Computed values

Crystal; Symmetry; System; Theory; Remark; Result
IrSi (iridium monosilicide); No. 62; solute Ca atoms, rich limits from the elemental reference phases or the onset of spontaneous vacancy formation, neglecting secondary compound phases; optB86b-vdW on r2SCAN geometries; "the same calculation in r2SCAN missed its lab check; may not be converged with the cell's size; this route is in doubt"; "Ir-rich equilibrium activation enthalpy of diffusion via V_Si, with its most stable site as the zero of energy 2.61 eV; activation energy for Si-vacancy-mediated diffusion at equilibrium under Si-rich conditions, referenced to the most stable site 6.13 eV"
RuSi; Pm-3m; dissolved Re, rich limits set by the pure elements or spontaneous vacancies, ignoring other compounds; optB86b-vdW on r2SCAN geometries; "the same calculation in r2SCAN missed its lab check; may not be converged with the cell's size; this route is in doubt"; "Ru-rich equilibrium activation enthalpy of diffusion via V_Si, with its most stable site as the zero of energy 4.41 eV; activation energy for Si-vacancy-mediated diffusion at equilibrium under Si-rich conditions, referenced to the most stable site 6.22 eV"
TiSi2; Fddd; dissolved Cd, rich limits set by the pure elements or spontaneous vacancies, ignoring other compounds; RPBE on r2SCAN geometries; the same calculation in r2SCAN missed its lab check; "Ti-rich equilibrium activation enthalpy of diffusion via V_Si, with its most stable site as the zero of energy 2.02 eV; activation energy for Si-vacancy-mediated diffusion at equilibrium under Si-rich conditions, referenced to the most stable site 2.79 eV"